Calculated properties

| formula | space group | method | result |
|---|---|---|---|
| Lu5Sb3S | P63/mcm, #193 | PET-OMAD-S (machine-learned potential) | elastic constant C44 29.68 GPa; Poisson's ratio (Hill average) 0.280; longitudinal speed of sound in a polycrystal 3.399 km/s; transverse speed of sound in a polycrystal 1.878 km/s; elastic Debye temperature 219.2 K |
| Mn2N | Pnnm | r²SCAN | volume 10.0 Å³/atom |
| C3H7SbO2 | P-1, #2 | HSE06+D3 | volume 12.3 Å³/atom |
| VNb2N3 | I4/mmm, #139 | BLYP | density of states within about 0.2 eV of the Fermi level 0.602 states/eV per atom; spin polarisation near the Fermi level 14.92 %; largest spin moment on one atom 0.749 μB |